DFT results

| Compound | Space group | System | Theory | Remark | Result |
|---|---|---|---|---|---|
| Co2 Cu2 Pt1 | P4/mmm | - | DFT (r2SCAN) | the magnetic order is undecided | maximum on-site magnetic moment 2.10 μ_B; saturation magnetic polarisation J_s 0.78 T; absolute spin polarisation at the Fermi level 52 %; energy advantage of parallel spin alignment over the best alternative arrangement 0.0 meV per magnetic atom |
| Se4 W1 | C2/m | spin polarization neglected | r²SCAN+rVV10 | - | mean atomic volume 24.4 Å3/atom |
| Mg2 Se4 Sr1 | Immm | (010) slab | r²SCAN+rVV10 | - | ionization energy 5.01 eV |
| Ca4 Mg1 Pt1 Si2 | I4/mcm | - | DFT (r2SCAN) | - | G 32 GPa; modulus of elasticity in tension 80 GPa |
| Fe2 Ir1 Ni2 | Pmmm | - | DFT (r2SCAN) | - | density 11.64 g cm⁻³; decomposition energy (negative if stable) 51 meV per atom; cohesive energy per atom 5.26 eV per atom; electronic density of states at the Fermi level N(E_F) 0.53 per eV per atom |
| Cs2 Sn1 Zn1 | Cmcm | - | hybrid DFT (HSE06) | - | calculated lowest direct bandgap 1.07 eV; calculated band gap including spin-orbit coupling 1.07 eV |
| ZrCoNi2P | Pmm2 | no spin | r²SCAN+rVV10 | - | mean atomic volume 12.8 Å3/atom |
| O1 Rh1 Se1 | Iba2 | - | r²SCAN+rVV10 | - | decomposition energy (negative if stable) 88 meV per atom |
| Ga2 Ge3 In1 | R3m | - | DFT (r2SCAN) | - | net spin moment 0.00 Bohr magnetons per atom |
| Cd1 Mn2 O6 U1 | R3 | temperature: 300 | Boltzmann equation in the hybrid HSE06 | without scattering by spins | average lattice thermal conductivity at 300 K from the Boltzmann transport equation (HSE06) 2.13 W m-1 K-1; lattice contribution to the thermal conductivity at 300 K, minimized over direction (Boltzmann equation, HSE06 hybrid functional) 2.09 W m-1 K-1; highest-to-lowest directional ratio of lattice thermal conductivity κ_l at 300 K obtained by solving the BTE with HSE06 1.03 |
| As1 Bi3 Mg6 | R3̄ | - | HSE06 with spin-orbit coupling | - | relative weight of the Rashba component in the HSE06 conduction-band-edge spin texture 0.00 %; valley splitting energy at the top of the valence band with the HSE06 hybrid functional 0.000 meV; difference between the minimum direct gap and the fundamental gap (HSE06+SOC) 0.00 eV |
| N3 Ni1 Th4 | Cmcm | - | DFT (r2SCAN) | - | mean atomic volume 18.2 Å3/atom |
| Ti2GeO2 | Pmmn | - | DFT-PBEsol | - | formation enthalpy -2.17 eV per atom |
| Co1 La1 Ni4 | Cmmm | (131) slab | DFT (r2SCAN) | - | surface energy per unit area 1.76 J m-2 |
| Cd3 Ru1 Sn1 | R3̄m | - | r²SCAN+rVV10 | - | density 7.86 g cm⁻³; cohesive energy per atom 2.85 eV per atom |
| Br1 Cr1 Se1 | Pmmn | - | r²SCAN+rVV10 fit to orders, Monte Carlo | - | ordering temperature from exchange parameters fitted to different magnetic orderings 195 K |
| Co1 Ge1 Mg1 | P4/nmm | - | DFT (r2SCAN) | the magnetic order is undecided | maximum on-site magnetic moment 0.36 μ_B; saturation magnetic polarisation J_s 0.00 T; absolute spin polarisation at the Fermi level 0.00 %; energy advantage of parallel spin alignment over the best alternative arrangement -1 meV per magnetic atom |
| Co1 Mn3 Ni4 | C2/m | - | DFT (r2SCAN) | - | E(lowest collinear) − E(spin spiral) 0.0 meV per magnetic atom; spin-spiral rotation angle per unit length 0 ° per nm; canting angle from collinear alignment of the spin spiral's closest spins that rotate relative to each other 0.00 deg; portion of the energy cost of twisting the magnetic order offset by frustrated couplings 5 % |
| ReSi3 | Pm-3n | no spin | DFT (r2SCAN) | - | calculated electronic band gap 0.00 eV |
| B4 Be4 H21 Li1 | I4̄ | - | DFT (r2SCAN) | - | mean atomic volume 17.4 Å3/atom |
| alpha-B₂O₃ | - | - | r²SCAN+rVV10 | - | wavenumber of the lowest optical phonon at the Γ point 128 cm-1; ω_max(Γ) with LO–TO splitting 1591 cm-1 |
| Co1 Ni2 Si3 V3 | P2₁/c | (210) slab | DFT (r2SCAN) | - | surface energy per unit area 2.67 J m-2 |
| As2 Sb4 Te3 | R3̄m | - | r²SCAN+D4 | - | mean atomic volume 30.3 Å3/atom |
| Ga2 Hf1 S6 Zn1 | C2/m | - | DFT (r2SCAN) | - | mean atomic volume 22.3 Å3/atom |
| Cu1 Mo1 Ru2 | P4/mmm | - | DFT (r2SCAN) | - | maximum on-site magnetic moment 0.46 μ_B; saturation magnetic polarisation J_s 0.18 T; absolute spin polarisation at the Fermi level 13 %; energy advantage of parallel spin alignment over the best alternative arrangement 17.8 meV per magnetic atom |
| MgMn7 | Im-3m | - | DFT (r2SCAN) | - | decomposition energy (negative if stable) 37 meV per atom; electronic density of states at the Fermi level N(E_F) 0.62 per eV per atom |
| Al3 Si1 | Pmma | - | DFT (r2SCAN) | - | formation enthalpy 0.04 eV per atom |
| Mn2 O5 W1 | P2₁/c | - | r²SCAN+U | - | net spin moment 0.00 Bohr magnetons per atom |
| As1 Fe1 Ga1 O3 Sr2 | P4/nmm | - | DFT (r2SCAN) | - | net spin moment 0.00 Bohr magnetons per atom |
| LiSrLaAs2 | P63mc | - | r²SCAN+rVV10 | the crystal is unstable | reaction energy for release of solid As 3.49 eV per As atom |
| Al1 Fe1 Ga2 | Pmn2₁ | - | DFT (r2SCAN) | - | net spin moment 0.00 Bohr magnetons per atom |
| Ta2VBi | P42/mmc | - | r²SCAN+rVV10 | - | formation enthalpy 0.20 eV per atom |